formula; method; remark; dTS(Al-Br), breaking bond [Å]; absolute value of the transition-state imaginary frequency, frozen slab [cm⁻¹]; net adsorbate charge at the transition state from Bader analysis [e]; ΔE_ZPE‡ for the forward reaction [eV]
the reaction Al(CH3)2Br* → Al(CH3)2* + Br* on Al/Sc-terminated Al3Sc(111); rev-vdW-DF2; the saddle is mainly another motion than the bond's breaking; 2.61; 29; -0.31; -0.02
*AlBrI → *AlI + *Br on Al3Ti(110) (Al-terminated); rev-vdW-DF2; -; 3.20; 48; -0.92; -0.01
Al(CH3CH(CH2)CH3)2Br* decomposition to Al(CH3CH(CH2)CH3)2* + Br* on the Al termination of Al3Ta(110); rev-vdW-DF2; -; 5.46; 17; -1.10; -0.03
the reaction AlBrCl2* → AlCl2* + Br* on Al-terminated γ-TiAl(110); rev-vdW-DF2; -; 3.06; 48; -1.46; -0.01